- potassium perrhenate [No. 88]: HSE06 net magnetization 0.00 μ_B/atom